Calculated properties

ωB97M-V//ωB97X-D3(BJ) run on gaseous Co(CO)2(NO)(OH2), name: aquadicarbonyl(nitrosyl)cobalt (remark: spin-contaminated) finished: energy change of the cation on relaxation from the neutral geometry = -0.69 eV
ωB97M-V//ωB97X-D3(BJ) run on gaseous AsCl2(OiPr), name: dichloro(isopropoxy)arsine (remark: the ion is at best metastable) finished: energy change of the cation on relaxation from the neutral geometry = -0.76 eV
ωB97M-V//ωB97X-D3(BJ) run on gaseous Fe(dmbd)(CO)3, name: tricarbonyl(2,3-dimethylbutadiene)iron finished: energy change of the cation on relaxation from the neutral geometry = -0.68 eV
ωB97M-V//ωB97X-D3(BJ) run on gaseous NiCl2(tmeda), name: dichloro(tetramethylethylenediamine)nickel (remark: a ground state's spin is unsure) finished: energy change of the cation on relaxation from the neutral geometry = -0.44 eV
ωB97M-V//ωB97X-D3(BJ) run on gaseous V(tBu)Cl3, name: (tert-butyl)trichlorovanadium finished: E(cation, rearranged minimum) − E(cation, neutral geometry) = -0.76 eV, energy of the rearranged anion minimum relative to the vertically formed anion = -0.65 eV
ωB97M-V//ωB97X-D3(BJ) run on gaseous Fe(CO)3(thf), name: tricarbonyl(tetrahydrofuran)iron (remark: a ground state's spin is unsure) finished: energy change of the cation on relaxation from the neutral geometry = -0.83 eV
ωB97M-V//ωB97X-D3(BJ) run on gaseous TiCl3(hfac), name: trichloro(hexafluoroacetylacetonato)titanium finished: energy change of the cation on relaxation from the neutral geometry = -0.64 eV, energy of the relaxed anion relative to the anion at the neutral geometry = -0.58 eV